Calculated properties

| Formula | Symmetry | System | Theory | Remark | Result |
|---|---|---|---|---|---|
| rock-salt TiC | Fm-3m | -1% uniaxial strain along [111] | r²SCAN | - | density of states within about 0.2 eV of the Fermi level 0.129 states/eV per atom; energy relative to the unstrained cell 1.324 meV/atom; uniaxial stress, positive in tension -4.327 GPa |
| RuCoAl | Cmcm | -0.8% biaxial strain in the (001) plane | r²SCAN | - | lattice constant a 4.183 Å; lattice constant b 8.629 Å; lattice constant c 4.244 Å; density 8.109 g/cm³; mean distance to the nearest neighbour 2.475 Å; shortest distance from Co to its first shell of neighbours 2.465 Å |
| ordered W0.5Mo1.5Ta | Cmm2 | - | r²SCAN | - | electron-phonon coupling constant λ 0.279; electrons' mean free path at 300 K 14.36 nm |
| Sc6Ni2PdZn3 | Cmmm | - | MACE-MPA-0 (machine-learned potential) | - | energy of formation -0.50 eV/atom |
| Cs2NaAsBr2Cl4 | I4/mmm | - | HSE06 | - | density 3.487 g/cm³; mean distance to the nearest neighbour 2.816 Å; lattice constant a 7.534 Å; lattice constant c 11.16 Å; mean distance from Br to its 2 nearest neighbours 2.791 Å; mean distance from Cl to its 2 nearest neighbours 2.664 Å |
| Sb2S2Se | R-3m | -2.25% biaxial strain parallel to (0001) | rVV10 | - | volume 25.6 Å³/atom |
| Zn3V2O8 | P-1 | - | MS0 | doubtful: it includes the strain energy of another functional's geometry | energy of formation -2.02 eV/atom |
| AlNi4ZnP | P4/mmm | - | PBEsol | without LO-TO splitting | top optical phonon 375 cm-1 |